Q: What does DFT-r2SCAN give for an O atom (bonded to 2 In and 1 Ga; 3.38 Å from the defect) at an O vacancy with one H 2.6 Å away (charge -1; as H on metal; the missing O was bonded to 3 In; the metals nearest to the vacant site are In at 1.7 Å, In at 1.8 Å, In at 2.3 Å, In at 3.1 Å and Ga at 3.4 Å) in amorphous In-Ga-Zn-O (In:Ga:Zn = 2:1:1) (remark: not checked against measurements; a learned potential made the glass; it may ionize in a larger cell; metals trap two of the electrons, and in HSE06 such forms are almost never as stable as charge +1; without the cell's charged background, about 0.2 eV higher per unit of positive charge; with the core hole its sign may differ)?
A: The O 1s BE shift (initial state only) vs. mean O BE of the defect-free film is -0.20 eV and the initial-state O 1s core-level binding energy shift relative to the same atom in the defect-free structure is 0.01 eV.